Simulation summary

| Compound | Space group | Case | Theory | Remark | Result |
|---|---|---|---|---|---|
| tetragonal MoAl(1 0 0) surface | P4/nmm | 4.8 Å thick film | vdW-DF-cx | - | electronic DOS in a window of about ±0.2 eV centered on the Fermi energy 0.851 states/eV per atom |
| hexagonal CoMg<sub>4</sub>Zn<sub>4</sub> | P-6 | - | DFT (PBEsol) | - | cell volume per atom 16 Å3/atom |
| trigonal Ca<sub>3</sub>Zn<sub>2</sub>Ga(11-20) surface | P-3m1 | 7.7 Å thick film | WC | - | electronic DOS in a window of about ±0.2 eV centered on the Fermi energy 0.744 states/eV per atom |
| tetragonal Ba<sub>4</sub>SrAu<sub>2</sub>O<sub>8</sub> | I4/mmm | neutral point defect Sr<sub>i</sub>, simulation box of 30 atoms | r2SCAN+D4 | - | net magnetic moment of the simulation cell (spin only) 1.925 Bohr magnetons; largest single-site spin moment (m<sub>max</sub>) 0.434 Bohr magnetons |
| Pt4S3Se5 | - | neutral Se vacancy (site 3 of 5) in a sheet, 36-atom cell, from the pure elements | PET-OMAD-S (machine-learned potential) | - | formation enthalpy 1.9 eV |
| Ti2MoNi9 | P4/mmm | neutral Ni-on-Ti antisite, 48-atom cell, from the pure elements | PET-OMat-S (machine-learned potential) | - | formation enthalpy 1.2 eV |
| Rb2PdF6 | Fm-3m | (111) surface, 4.9 Å film | r2SCAN+D3(BJ)-ATM | - | EA 4.4 eV |
| orthorhombic CsB<sub>3</sub>H<sub>8</sub> | Cmcm | neutral point defect Vac<sub>Cs</sub>, vs. pure elements, 72 atoms/cell | DFT (r2SCAN) | - | formation enthalpy 5.7 eV |
| tetragonal Cd<sub>4</sub>AsSe<sub>2</sub>I | I-42m | point defect Sb<sub>Se</sub>, on 1 of 8 sublattice sites | r2SCAN+D3(BJ)-ATM | - | ΔE<sub>sub</sub> 2.2 eV |
| CaPtGe | P31m | neutral Pt vacancy (next to 3 Ca and 6 Ge), 27-atom cell, from the pure elements | TM | doubtful: it includes the strain energy of another functional's geometry | formation enthalpy 2.3 eV |
| tetragonal ordered Sn<sub>0.4</sub>Si<sub>0.6</sub> | I-4m2 | point defect Bi<sub>Sn</sub> (site 2 of 3), on 1 of 12 sublattice sites | DFT (PBEsol) | - | theoretical gap between the highest occupied and lowest unoccupied levels 0.000 eV |
| tetragonal Ta<sub>8</sub>Ni | I4/mmm | - | SevenNet-l3i5 (machine-learned potential) | - | bulk modulus B 218 GPa |
| orthorhombic Ag<sub>2</sub>SnSe<sub>3</sub>(0 1 0) surface | Fdd2 | 19.2 Å thick film | hybrid DFT (HSE06) | - | VBM depth below vacuum 6.0 eV |
| monoclinic ordered MgHf<sub>0.5</sub>Ti<sub>1.5</sub>O<sub>5</sub> | Cm | neutral point defect Vac<sub>O</sub> (site 4 of 10), vs. pure elements, 48 atoms/cell | DFT (PBEsol) | - | formation enthalpy 5.9 eV |
| monoclinic La<sub>4</sub>InGe | P2<sub>1</sub>/m | point defect Ba<sub>La</sub> (next to 2 Ge and 1 In), on 1 of 16 sublattice sites | hybrid DFT (HSE06) | - | electronic DOS in a window of about ±0.4 eV centered on the Fermi energy 0.815 states/eV per atom |
| La2ScRh4P3 | P-4m2 | As substituting for P (8-fold site), 1 in 12 | SevenNet-0 (machine-learned potential) | - | ΔE<sub>sub</sub> 0.0 eV |